Within DD-PBE0 on HSE06 geometries, Ca on Ga's site next to interstitial Ga in β-Ga2O3 (C2/m) (charge +1, spin 1/2, on the Ga site with 6 O at a mean 2.00 Å, about C1 symmetry, nucleus: O with 3 Ga at 1.86 to 1.99 Å, 2.96 Å from the atom with the most spin) (remark: this charge is never the stable one) is found to have an isotropic hyperfine parameter a for ¹⁷O of -87.8 MHz, an axial component of the ¹⁷O hyperfine tensor, (A∥ − A_iso)/2 of -13.6 MHz, a ¹⁷O quadrupolar coupling constant CQ of 5.76 MHz and a ∫(ρ↑ − ρ↓) dV over the atom's Voronoi cell of 0.088 electrons.
Ag on Zn's site next to Ga on Zn's site in wurtzite ZnO (P63mc) (charge +1, spin 1/2, about C1 symmetry, nucleus: Ga with 4 O at 1.83 to 1.87 Å, part of the defect, 3.53 Å from the atom with the most spin) was studied in r²SCAN on HSE06 geometries (remark: the isotropic part lacks core polarization; in a test radical the isotropic part was over 25% off the all-electron value), where its ⁶⁹Ga isotropic hyperfine coupling equals -2.00 MHz and its Ga-69 dipolar hyperfine constant A_dip (A∥ = A_iso + 2A_dip) equals 0.24 MHz.
Within rev-vdW-DF2, the reaction SiH(CH3)3* → Si(CH3)3* + H* on Mo(110) precovered with 2.9 (CH3)3CN per nm² (1.75 nm² cell) (remark: this method missed its lab check on clean surfaces' barriers; the saddle is mainly another motion than the bond's breaking) is found to have a forward activation barrier from the adsorbed reactant of 0.55 eV.
Within rev-vdW-DF2, HiPr-amd adsorbed on Al/Cu-terminated θ-CuAl2(101) (HiPr-amd: N,N'-diisopropylacetamidine) (remark: this method missed its lab check) is found to have an adsorption energy E_ads (negative = bound) of -1.44 eV and a formation energy taking CH4(g), NH3(g) and H2(g) as reference states of 5.26 eV.